formula	case	method	remark	relative TS energy (reference: neutral dangling bond alone + H2 gas + hole at Ev of Si0.75Ge0.25) [eV]
Si₂Ge≡Si• centre near the interface of SiO2 on Si0.75Ge0.25(110) pseudomorphically strained to Si	0.8 Å into the Si0.75Ge0.25 from interface 2, total charge +1, reaction: Si-H + H in a bond of the channel → bare Si + H2	HSE	one path at one site in one model; an end point may not be fully relaxed; more than one step, with one saddle converged; this method missed its lab check	0.75